First-principles data

In<sub>2</sub>TeSe in Pmn2<sub>1</sub> by GGA-PBE -> mean distance from Te to its 3 nearest neighbours 2.892 Å
WMoSTe<sub>2</sub>Se in Pmn2<sub>1</sub> by PBE+D3(BJ) -> mean distance from Te to its 3 nearest neighbours 2.726 Å
Bi<sub>2</sub>InSbTe<sub>4</sub>Se<sub>2</sub> in Cm by PBE+D3(BJ) -> mean distance from Te to its 3 nearest neighbours 3.013 Å, mean distance from Se to its 3 nearest neighbours 2.929 Å
IrTeSe in Cm by r²SCAN -> mean distance from Te to its 3 nearest neighbours 2.619 Å, mean distance from Se to its 3 nearest neighbours 2.555 Å